r2SCAN+rVV10 gives rhombohedral Zr$_2$CBi$_2$ (#166) an ε″ (interband, 0.5 eV) of 22, an ε″ (interband, 0.75 eV) of 19, an ε″ (interband, 1 eV) of 21, an ε″ (interband, 1.25 eV) of 16, an ε″ (interband, 1.5 eV) of 24 and an ε″ (interband, 2 eV) of 20. r2SCAN gives tetragonal CaPt$_2$Ga$_2$ (#129) an ε″ (interband, 3 eV) of 6.9 and an ε″ (interband, 5 eV) of 6.2. r2SCAN predicts that monoclinic La$_2$Co$_5$B$_4$ (#12) has an EFG tensor eigenvalue V$_{zz}$ for La of -6.87 ×10²¹ V/m², an EFG asymmetry parameter η at the La site of 0.26, a size of the La NMR quadrupolar coupling C$_Q$ of 34.2 MHz and a highest-frequency La NQR line of 7.28 MHz. r2SCAN predicts that CaLaPtZn (Amm2) has a volume-normalised absorption cross-section of a small spherical particle in water over 400–700 nm of 28 μm²/μm³ and a volume-normalised absorption cross-section of a small spherical particle in water over 700–1350 nm of 4.8 μm²/μm³. r2SCAN gives orthorhombic NiRuPt$_2$ (#47) a size of the Ru NMR quadrupolar coupling C$_Q$ of 21.4 MHz and a highest-frequency Ru NQR line of 6.29 MHz. r2SCAN+rVV10 gives Sr6Te3SeS2 (C2/m) a bulk modulus B$_0$ of 43 GPa. r2SCAN+U predicts that rhombohedral ZnCr$_2$TiO$_6$ (#146) has a theoretical band gap of 2.53 eV. r2SCAN predicts that tetragonal La$_4$YAg$_5$ (#123) has a mean atoms-in-molecules (AIM) basin volume for La of 24.9 Å^3, a mean atoms-in-molecules (AIM) basin volume for Y of 17.4 Å^3 and a mean atoms-in-molecules (AIM) basin volume for Ag of 30.5 Å^3.